Computed values

Compound & Symmetry & Theory & Result \\
\hline
Ag6CoF12 & P-1 & r2SCAN+U & elastic stiffness C45 1.6 GPa; elastic stiffness C46 2.2 GPa; elastic stiffness C56 0.7 GPa \\
monoclinic MnNpRbS$_{4}$ & #11 & r2SCAN+rVV10 & minimum Mn–S interatomic distance 2.22 Å; minimum Np–S interatomic distance 2.72 Å; minimum Rb–S interatomic distance 3.26 Å \\